Calculated properties

## K2TlVSe4 in I-42m
PBEsol results
computed direct band gap: 1.184 eV

## Li2CdSnTe4 in I-42m
r²SCANh results
computed direct band gap: 1.696 eV